crystal  symmetry  case  functional  remark  result  expt.
NaAg2PS4  I-42m, no. 121  -  PET-OMat-S (machine-learned potential)  -  lowest optical phonon at the zone centre (negative if imaginary) 24.51 cm⁻¹  -
Fe2CoMn  P4/mmm, no. 123  -  PET-OMat-S (machine-learned potential)  -  lowest optical phonon at the zone centre (negative if imaginary) 188.4 cm⁻¹  -
NaLaTi2O6  P4/mmm, no. 123  -  MACE-MPA-0 (machine-learned potential)  -  lowest optical phonon at the zone centre (negative if imaginary) -40.24 cm⁻¹  -
SnSi5C6  Cm, no. 8  -  PET-OMAD-S (machine-learned potential)  -  lowest optical phonon at the zone centre (negative if imaginary) 129.0 cm⁻¹  -
L12 Pd3Sn  Pm-3m, no. 221  -  PET-OMAD-S (machine-learned potential)  -  lowest optical phonon at the zone centre (negative if imaginary) 114.2 cm⁻¹  -
cubic perovskite PbHfO3  -  under 3 GPa pressure  GGA-PBEsol  -  lowest optical phonon at the zone centre (negative if imaginary) -112.6 cm⁻¹; mean electronic relative permittivity 6.702; long-wavelength refractive index (mean over directions) 2.589; birefringence (extraordinary less ordinary index) 0.000  -
C  Fd-3m, no. 227  biaxially strained by -1.5% in the (111) plane  GGA-PBE  -  lowest optical phonon at the zone centre (negative if imaginary) 1299 cm⁻¹; mean electronic relative permittivity 5.820; long-wavelength refractive index (mean over directions) 2.412; birefringence (extraordinary less ordinary index) 0.039  unstrained C (diamond, Fd-3m): electronic permittivity = 5.5 (table mostly at 300 K), refractive index = 2.42 (average index); unstrained C (graphite, P63/mmc): size of the birefringence = 0.5 (single crystal)
Zn4ReGa  F-43m, no. 216  -  MACE-MPA-0 (machine-learned potential)  -  lowest optical phonon at the zone centre (negative if imaginary) -59.79 cm⁻¹  -
Co2NiSn2S2  C2/m, no. 12  -  MACE-MPA-0 (machine-learned potential)  -  lowest optical phonon at the zone centre (negative if imaginary) 64.15 cm⁻¹  -
ordered Ga0.5Al0.5P  P3m1, no. 156  under 0.5 GPa pressure  PW91  -  lowest optical phonon at the zone centre (negative if imaginary) 90.16 cm⁻¹  -
BePr3PS4  P-43m, no. 215  -  PET-OMat-S (machine-learned potential)  -  lowest optical phonon at the zone centre (negative if imaginary) 48.54 cm⁻¹  -
Li2MnCoP2  P-4m2, no. 115  -  GGA-PBE  -  lowest optical phonon at the zone centre (negative if imaginary) 231.8 cm⁻¹  -
Ag2CoMnO4  I-4m2, no. 119  -  PET-OMat-S (machine-learned potential)  -  lowest optical phonon at the zone centre (negative if imaginary) 69.68 cm⁻¹  -
WSeS  P-6m2, no. 187  -  PET-MAD-S 1.6+D3(BJ) (machine-learned potential)  -  lowest optical phonon at the zone centre (negative if imaginary) 10.50 cm⁻¹  -
Cd2SnZnO4  Pm, no. 6  -  MACE-MPA-0+D3(BJ) (machine-learned potential)  -  lowest optical phonon at the zone centre (negative if imaginary) 44.11 cm⁻¹  -
HfMoN2  P-6m2, no. 187  under 9 GPa pressure  MACE-MPA-0 (machine-learned potential)  -  lowest optical phonon at the zone centre (negative if imaginary) 147.7 cm⁻¹  -
Cr2OSe  R-3m, no. 166  -  PET-OMat-S (machine-learned potential)  not the ground state  lowest optical phonon at the zone centre (negative if imaginary) -212.6 cm⁻¹  -
CuAsN2  I-42d, no. 122  -  PET-MAD-S 1.6 (machine-learned potential)  -  lowest optical phonon at the zone centre (negative if imaginary) 107.2 cm⁻¹  -
LiGaCl4  -  nanosheet  GGA-PBE  -  lowest optical phonon at the zone centre (negative if imaginary) 74.22 cm⁻¹  -
LaAgCoGe2  I-4m2, no. 119  -  PET-OMat-S (machine-learned potential)  -  lowest optical phonon at the zone centre (negative if imaginary) 82.30 cm⁻¹  -
ordered MgSe0.8Te0.2  I-4m2, no. 119  -  PET-OMat-S (machine-learned potential)  -  lowest optical phonon at the zone centre (negative if imaginary) 42.41 cm⁻¹  -
CsTlBrF2  Imm2  -  PET-MAD-S 1.6 (machine-learned potential)  -  lowest optical phonon at the zone centre (negative if imaginary) -42.24 cm⁻¹  -
Ta3Ag  Pm-3m, no. 221  -  GGA-PBEsol  -  lowest optical phonon at the zone centre (negative if imaginary) 120.6 cm⁻¹  -
Mg3PdCo8  P-4m2, no. 115  -  SevenNet-l3i5 (machine-learned potential)  -  lowest optical phonon at the zone centre (negative if imaginary) 87.96 cm⁻¹  -